- 1e⁻ reduction of aqueous [Ru(C2O4)(H2O)4]⁺, ligand, in any protonation state: oxalate: PBE0-D3(BJ)/SMD//B3LYP-D4 with no outer waters and a literature proton hydration energy (remark: the same calculation in ωB97M-V/SMD missed its lab check; the method's mean absolute error on like measurements is 0.38 V) standard reduction potential on the SHE scale 0.12 V
- aqueous half-reaction [Sn(C2O4)(OH)2(H2O)2] + 2 e⁻ ⇌ [Sn(C2O4)(OH)2]²⁻ + 2 H2O, ligand, in any protonation state: oxalate: LC-ωPBE-D3(BJ)/SMD//B3LYP-D4 with no outer waters and a literature proton hydration energy (remark: the same calculation in ωB97M-V/SMD missed its lab check; the method's mean absolute error on like measurements is 0.44 V) standard reduction potential on the SHE scale -0.28 V
- aqueous half-reaction [Cu(OH)3(H2O)] + H2O + H⁺ + e⁻ ⇌ [Cu(OH)2(H2O)3]: PBE0-D3(BJ)/SMD//B3LYP-D4 with no outer waters (remark: the same calculation in ωB97M-V/SMD missed its lab check; the method's mean absolute error on like measurements is 0.38 V) standard reduction potential on the SHE scale 1.90 V
- aqueous half-reaction [Ce(C2O4)(H2O)6]²⁺ + e⁻ ⇌ [Ce(C2O4)(H2O)6]⁺, ligand, in any protonation state: oxalate: ωB97M-V/SMD//B3LYP-D4 with 12 explicit outer waters (remark: the method's mean absolute error on like measurements is 0.19 V) standard reduction potential on the SHE scale 1.69 V